Calculations on cubic Li3Ga intermetallic (Fm-3m) (at p = 3 GPa) with DFT (PBEsol) yield a calculated bandgap of 0.0 eV.
With r2SCAN meta-GGA, we obtain for ilmenite-type CuVO3 (R-3) a unit-cell edge length a of 4.929 angstrom, a length of lattice vector c of 14.06 angstrom, a density of 5.473 g cm⁻³, a mean nearest-neighbour (NN) spacing of 1.823 angstrom and an average distance between Cu and its 6 nearest neighbours of 2.131 angstrom.